compound & space group & case & method & valence band maximum below the vacuum level [eV] \\
\hline
(010)-oriented Ba3Ti2O7 surface & Fmm2 & top layer BaO, then TiO2, from the bulk band edges & r2SCAN meta-GGA & 3.35 \\
(30-1)-oriented LaY3Se6 surface & P2_1/m & top layer Se, then 2 Se, from the bulk band edges & r²SCAN+rVV10 & 5.96 \\
(100)-oriented Ba2HfSnO6 surface & Fm-3m & top layer HfSnO4, then Ba2O2, from the bulk band edges & HSE06 hybrid DFT & 6.68 \\
(001)-oriented Y2HfO5 surface & Cmcm & top layer Y, then O, from the bulk band edges & HSE06 hybrid DFT & 5.22 \\